Calculated properties

Within DD-PBE0 on HSE06 geometries, As on N's site next to a vacancy of N in wurtzite GaN (P63mc) (charge 0, spin 1/2, about Cs symmetry, nucleus: Ga with 2 N at 1.96 to 1.97 Å, 1 As at 2.31 Å and 1 Ga at 2.61 Å, 3.15 Å from the atom with the most spin) is found to have a quadrupole coupling eQVzz/h of ⁶⁹Ga of 13.9 MHz and a net spin on the atom (in its Voronoi cell) of 0.140 electrons. Within r²SCAN+rVV10, trimethyl(pyrrolidino)silane adsorbed on hydroxylated anatase TiO2(001), with 4.7 terminal OH per nm² (coverage 0.78 per nm², reacted: SiC7H18N (with H from the surface, unbound)) (remark: not checked against measurements; the real surface's reconstruction is left out; other products may be lower) is found to have a reactive adsorption energy from the gas (negative if exothermic) of -1.46 eV. Within r²SCAN+rVV10, anatase-type TiO2 with Ti-site co-doping by 1 Bi and 1 Ta per 8 formula units (most stable arrangement identified, P1 cell fully relaxed at 0 GPa, ideal anatase axis convention with a ≤ b) (remark: not checked against measurements; includes local shifts around the defects) is found to have a mean polar displacement of Ti along a of 0.008 Å, a mean polar displacement of Ti along b of 0.017 Å and a mean polar displacement of Ti along c of 0.071 Å. The ligand transfer F* + TiCl4 → Cl* + TiFCl3, which hands Cl to a top Zn atom (originally bonded to 4 F and 1 O) on fluorinated wurtzite ZnO(10-10) with 11.9 F/nm² (surface unit cell of 1.34 nm²) was studied in RPBE//r²SCAN+rVV10 (remark: not checked against measurements; a ligand has nearly transferred in the adsorbed state; the surface is metastable, as it has a lower form), where its adsorption energy before reaction (negative if bound) equals 1.25 eV. Within CCSD(T)//ωB97X-D3(BJ), F⁺ fragment ion production via e⁻ + SnHF2 → SnHF + F⁺ + 2e⁻ in the gas phase (remark: not checked against measurements) is found to have a thermochemical threshold energy at 0 K of 20.81 eV. gaseous Co(iPr-amd)2 (iPr-amd: N,N'-diisopropylacetamidinate) was studied in ωB97M(2)//PBE0-D3(BJ), where its energy of the doublet relative to the quartet equals 22.9 kJ/mol. Within DFT-LDA, a parallel bilayer of MoSi2N4 sliding from AbBcBbA BcCaCcB to AbBcBbA CaAbAaC stacking (sites labeled bottom to top, uppercase for anions and lowercase for cations) (remark: not checked against measurements; the LDA lacks long-range dispersion) is found to have an interlayer binding energy of 9.02 meV/Å². Within r2SCAN meta-GGA, an interfacial Si vacancy (V_Si) at SiO2/Si(001), model 3 (Δz = 4.8 Å into Si from interface 2, site with coordination 4 (all Si)) (remark: one site in one model; shallow levels aren't counted; a nearby site is lower; a lower state of another sort isn't counted; the defect moves or rebonds away from this site) is found to have a stable charge with the Fermi level at the VBM of Si of 0.00 e and a stable charge with the Fermi level at the CBM of Si of -1 e.